Computed values

orthorhombic PtSn4 (space group Ccce, No. 68) | r²SCAN | enthalpy of formation: -0.22 eV/atom
InNb3S6 (space group P-62m) | r²SCAN | modulus of rigidity: 32 GPa | Young modulus: 81 GPa
trigonal Mg3Te2Br2 (space group P-3m1, No. 164) | r²SCAN+rVV10 | magnetic moment per atom: 0.00 μB per atom
cubic FeAl3N4 (space group P-43m, No. 215), (111) face | r²SCAN (remark: may be polar) | surface energy: 2.53 J/m²
monoclinic Tl2Pb2O3 (space group C2/c, No. 15) | r²SCAN | enthalpy of formation: -0.97 eV/atom
Li6Zn3Ge3O4N4F4 (space group I-4) | HSE06 | magnetic moment per atom: 0.00 μB per atom
tetragonal PdS | HSE06 | magnetic moment per atom: 0.00 μB per atom
cubic LiSc2Ag (space group F-43m, No. 216) | r²SCAN | minimum ħω_p over polarizations: 1.69 eV | second-highest principal plasma energy divided by the highest: 1 | flat-surface solar absorptance: 36 % | daylight transmittance at a film thickness of 10 nm: 32 % | −Re(ε)/Im(ε) at a wavelength of 633 nm: 0.74 | R(633 nm): 66 %
orthorhombic MgSn2Sb2 (space group Cmc2_1, No. 36) | Eliashberg theory (on r²SCAN's linear response, with PBEsol's spin-orbit correction) | electron–phonon coupling constant times mean square phonon energy (r2SCAN, including any spin–orbit correction): 46 meV² | logarithmic average phonon frequency ω_log: 5.9 meV
cubic ordered In0.5Ga0.5F3 (space group Pn-3, No. 201) | r²SCAN | ρ: 4.46 g/cm³ | decomposition energy ΔEd (compound minus competing phases): 9 meV atom⁻¹ | cohesive energy (E_coh): 4.16 eV/atom
rhombohedral Ag3Au2In (space group R32, No. 155) | G0W0@r²SCAN | hot-electron lifetime at 2 eV (G0W0): 14.2 fs | electron inelastic mean free path λ at 2 eV in the G0W0 approximation: 17.0 nm | electron inelastic mean free path λ at 5 eV in the G0W0 approximation: 4.6 nm | quasihole lifetime at 2 eV from one-shot GW: 15.7 fs | G0W0 hole inelastic mean free path at 2 eV: 16.0 nm
AgCu2Sc3Se6 (space group P31m), (11-22) surface | r²SCAN | surface energy: 0.38 J/m²